DFT results

Crystal  Case  Theory  Shortest nonbonded distance from adsorbate P to surface H [Å]  Largest change in P-H bond length on adsorption [Å]
PH3 at the mono-H-terminated Ge(111) surface, one H per topmost Ge  coverage 0.80 × 10¹⁴ cm⁻², molecular state  r²SCAN+rVV10  2.91  0.001